Calculated properties

BaPO₃F (space group P2₁/c) by r2SCAN => bulk modulus 54 GPa
MgNi4Si2 (space group I4/mcm) by r2SCAN => bulk modulus 171 GPa
Ir₇Cu (space group Fm3̄m) by r2SCAN => bulk modulus 346 GPa
ScHf₃Fe₄ (space group R3̄m) by r2SCAN => bulk modulus 171 GPa
C₈H₂₆Br₆O₄S₄Te (space group P1̄) by r2SCAN+rVV10 => bulk modulus 11 GPa
NiAu₂GaO₆ (space group C2/c) by r2SCAN+U => bulk modulus 158 GPa
C12H24MgO2 (space group P-1) by r2SCAN+rVV10 => bulk modulus 13 GPa
Sc₇Sb₂Te₂ (space group Imm2) by r2SCAN => bulk modulus 72 GPa